Computed values

Crystal; Symmetry; Theory; Calculated energy band gap [eV]; expt.
double perovskite Ba2MnMoO6; Fm-3m; GW (G0W0 from r²SCAN); 2.04; -
CaK2Se4U; P2/m; HSE; 2.24; -
FeNi6Pt; P-6m2; HSE; 0.00; -
V(PO4)(OH); C2/c; HSE; 2.81; -
cobalt phosphosulfide; Pmn21; r²SCAN; 0.38; CoPS (pyrite-type derivative, tetragonal): band gap = 0.4 eV (298 K)
Li3S8Sc3Ti; R-3m; HSE; 1.87; -
Na2RbS4V; I-42m; HSE; 2.41; -
I3K2Tl; Immm; HSE; 4.01; -
Ba4O12Pu3Y; P-1; r²SCAN+U; 1.07; -
C11H17F3N2O2; P-1; HSE; 4.04; -
Na2O2STi; C2/c; r²SCAN; 3.01; -
CsK2(CO3)2; C2/m; HSE; 0.00; -